r²SCAN run on RhAl (space group Pm-3m), dissolved Na, rich limits set by the pure elements or spontaneous vacancies, ignoring other compounds (remark: this method missed its lab check; this route is in doubt) finished: equilibrium activation energy Q for diffusion via Rh vacancies in the Rh-rich limit, measured from its lowest-energy site = 8.68 eV, Rh-rich equilibrium activation enthalpy of diffusion via V_Al, with its most stable site as the zero of energy = 2.34 eV, Al-rich equilibrium activation enthalpy of diffusion via V_Rh, with its most stable site as the zero of energy = 3.43 eV, equilibrium activation energy Q for diffusion via Al vacancies in the Al-rich limit, measured from its lowest-energy site = 4.22 eV
RPBE on r²SCAN geometries run on rhodium silicide RhSi (space group Pnma, no. 62), solute Nb atoms, Δμ_i ≤ 0 and vacancy E_f ≥ 0 as the only bounds on the rich limits, no limits from other compounds (remark: the same calculation in r2SCAN missed its lab check; may not be converged with the cell's size; this route is in doubt) finished: equilibrium activation energy Q for diffusion via Rh vacancies in the Rh-rich limit, measured from its lowest-energy site = 6.08 eV, Si-rich equilibrium activation enthalpy of diffusion via V_Rh, with its most stable site as the zero of energy = 3.37 eV